Computed values

Ta$_3$N [#20] by r²SCAN → net magnetization 0.0 μB/atom
hexagonal WC by r²SCAN → net magnetization 0.0 μB/atom
HfTa3Ni3Al5 [Cm] by r²SCAN (remark: the magnetic order is undecided) → net magnetization 0.2 μB/atom
Sr$_9$In$_3$O$_2$ [#164] by r²SCAN → net magnetization 0.0 μB/atom